Simulation summary

Q: What does transition-state theory on r²SCAN-D4//PBE0-D3(BJ) give for the gas-phase reaction Y(MeCp)3 + NH3 → Y(MeCp)2(NH2) + MeCpH (remark: not checked against measurements; the saddle lies below the separated products; the barrier from the reactants' complex may be much higher)?
A: The log10 of the reaction frequency per molecule (s⁻¹) in 100 Pa of co-reactant at 200 °C is -1.5, the log10 of the reaction frequency per molecule (s⁻¹) in 100 Pa of co-reactant at 300 °C is -0.8 and the log10 of the reaction frequency per molecule (s⁻¹) in 100 Pa of co-reactant at 400 °C is -0.2.

Q: What does PBE0-D3(BJ)//ωB97X-D3(BJ) give for the gas-phase dissociation ReO2(NMe2) → ReO(NMe2) + O (remark: not checked against measurements)?
A: The dissociation energy at 0 K is 7.14 eV.

Task: estimate the DFT (LDA) result for wurtzite Al0.67Sc0.33N with Mg on 4.17% of the cation sites and Si on 4.17% of the cation sites (stress-free, one quasi-random Al28Sc16Si2Mg2N48 cell) (remark: not checked against measurements).
Answer: a-axis lattice parameter 3.246 angstrom and c 4.934 angstrom

Q: What does r²SCAN+rVV10 give for AlN(10-10), with one OH on each top Al and one H on each top N, after adsorbing 1.1 HCl per nm² (0.93 nm² cell) (remark: the starting surface has a lower form)?
A: The ⟨q_Bader⟩, added H, CN_O = 1 is 0.63 e and the mean H-O bond length for added hydrogen bonded to 1 O is 0.983 angstrom.

Q: What does ωB97M-V//ωB97X-D3(BJ) give for the entrance-channel complex for gas-phase formation of CH3Si(CH3)2SiH2Cl from SiCl(CH3)3 and SiH2 by insertion (singlet) (remark: not checked against measurements)?
A: The H − H(separated reactants) at 298 K is -44.4 kJ mol⁻¹.

Task: estimate the ωB97M-V//ωB97X-D3(BJ) result for the gas-phase release of a singly charged chlorine cation from BCl2(OSiH3)⁺ to form BCl(OSiH3) (remark: not checked against measurements).
Answer: dissociation energy D_0 7.52 eV

Q: What does rev-vdW-DF2 give for RuCp adsorbed on Ru(10-11)?
A: The net charge of the adsorbed species by Bader analysis is 0.10 e, the ΔWF on adsorption, 0.93 nm² per adsorbate is -0.79 eV and the highest adsorbate normal-mode frequency (harmonic approximation) is 3162 cm^-1.

Q: What does DFT-r2SCAN give for an N vacancy near the interface of Si3N4 on the polar faces of GaN (4.0 Å into the amorphous Si3N4 from interface 2, the N face, (000-1), of GaN against Si3N4, at a site bonded to 3 Si) (remark: one site in one model; the defect moves or rebonds away from this site; the same calculation in HSE06 missed its lab check)?
A: The effective correlation energy U_eff at charge state 0 is -1.10 eV.

Task: estimate the B2GP-PLYP-D3(BJ)//ωB97X-D3(BJ) result for gaseous Ru(acac)(cod) (name: (acetylacetonato)(1,5-cyclooctadiene)ruthenium) (remark: not checked against measurements).
Answer: VIE 6.86 eV, IE_ad 6.62 eV, vertical electron affinity 1.27 eV, AEA 1.35 eV and vertical electron detachment energy of the anion 1.42 eV

Task: estimate the PBEsol + Boltzmann transport with a constant mean free path result for Al2Nb3C (space group P4_132, no. 213) (r2SCAN structure) (remark: not checked against measurements).
Answer: three-axis-averaged transverse orbital Δρ/ρ(0) at Bℓ = 100 T nm (ℓ the mean free path) 4.4 %, three-axis-averaged transverse orbital Δρ/ρ(0) at Bℓ = 1000 T nm (ℓ the mean free path) 150 %, three-axis-averaged longitudinal orbital magnetoresistance at Bλ = 100 T·nm 1.7 % and three-axis-averaged longitudinal orbital magnetoresistance at Bλ = 1000 T·nm 27 %

Q: What does r²SCAN+rVV10 give for 1-hexene adsorbed on amorphous Al2O3 with 7.2 OH/nm² (1.11 nm² cell) (remark: not checked against measurements; one patch of a glass that a learned potential made; the slab has a lower form)?
A: The non-dissociative adsorption energy (negative if bound) is -0.74 eV.

Q: What does ωB97X-D3(BJ) give for gaseous ZnMe(Me-amd)⁺ (doublet, cation of: (N,N'-dimethylacetamidinato)(methyl)zinc)?
A: The Hirshfeld charge on Zn is 0.56 e, the Hirshfeld charge on the CH₃ ligand is -0.14 e, the Hirshfeld charge on the N,N'-dimethylacetamidinato ligand is 0.58 e, the Hirshfeld spin population ρ_spin(Zn) is 0.01, the Hirshfeld-partitioned spin population of the methyl fragment is 0.00 and the Hirshfeld spin population on the N,N'-dimethylacetamidinato ligand is 0.99.

Task: estimate the HSE06 (partly with r²SCAN force constants) + T-matrix and Boltzmann transport result for Ru(Si) in zinc-blende SiC (neutral, 1e20 defects/cm³) (remark: the same calculation in r2SCAN missed its lab check; from a small supercell, whose images affect the defect strongly).
Answer: mean phonon-defect scattering rate τ⁻¹ at a frequency of 2 THz 0.73 ns⁻¹, mean phonon-defect scattering rate τ⁻¹ at a frequency of 3 THz 8.2 ns⁻¹, mean phonon-defect scattering rate τ⁻¹ at a frequency of 4 THz 200 ns⁻¹, mean phonon-defect scattering rate τ⁻¹ at a frequency of 6 THz 94 ns⁻¹, mean phonon-defect scattering rate τ⁻¹ at a frequency of 8 THz 69 ns⁻¹ and mean phonon-defect scattering rate τ⁻¹ at a frequency of 12 THz 72 ns⁻¹

Task: estimate the optB88-vdW//rev-vdW-DF2 result for MoOCl4* → MoCl4* + O* on Mo(321) precovered with 10.8 H/nm² (1.11 nm² cell) (remark: the same calculation in rev-vdW-DF2 missed its lab check on clean surfaces' barriers; the barrier may be too high, as the path starts above the reactants' lowest state; the layer rearranges into a higher form than its reference, and a lower one may exist; further bonds break past the saddle).
Answer: E_TS − E(gas-phase reactant) -4.61 eV

Task: estimate the HSE06 on r²SCAN+rVV10 geometries result for monoclinic (P21/c) Hf0.5Zr0.5O2 with La on 6.25% of the cation sites and compensating vacancies on 1.56% of the O sites (clamped to the polar phase's (001) plane at +3% biaxial strain, in its own lowest orientation, one quasi-random Hf15Zr15La2O63 cell) (remark: not checked against measurements).
Answer: computed E_g (counting any defect levels) 5.02 eV

Q: What does DFT (LDA) give for wurtzite GaN with Zn on 16.7% of the cation sites and Ti on 16.7% of the cation sites ((0001) film at +2% biaxial strain, one quasi-random Ga32Zn8Ti8N48 cell, single domain) (remark: the same calculation in r2SCAN+rVV10 missed its lab check)?
A: The effective thin-film piezoelectric coefficient d33,f (substrate-clamped, along the surface normal) is 5.41 pm/V.